Calculated properties

tetragonal tungsten nitride W2N (space group No. 141), vacancy-assisted Ta migration, on the W sublattice, in a pair with one W vacancy by PBEsol on r2SCAN geometries (remark: not checked against measurements; may be off by 1 eV or more, as the host rearranges round the W vacancy; the host's order may not be its lowest; a lower path may be missing; activation energies built on it missed their lab check) -> E_m along [100] 5.49 eV, upper bound on the 3D migration barrier 6.07 eV, highest saddle-point energy for solute jumps, relative to the most stable solute–vacancy pair 4.90 eV
tetragonal tantalum nitride Ta4N3 (space group No. 139), vacancy-assisted Cu migration, ordered alloy, substitutional on the Ta site, paired with a Ta vacancy by optB86b-vdW on r2SCAN geometries (remark: not checked against measurements; activation energies built on it missed their lab check) -> migration energy in the (001) plane 4.11 eV, upper bound on the 3D migration barrier 4.72 eV, highest saddle-point energy for solute jumps, relative to the most stable solute–vacancy pair 1.15 eV